With r2SCAN+rVV10, we obtain for PbBi<sub>2</sub>O<sub>4</sub>Br<sub>2</sub> (space group I4/mmm) a heat of formation of -1.16 eV per atom.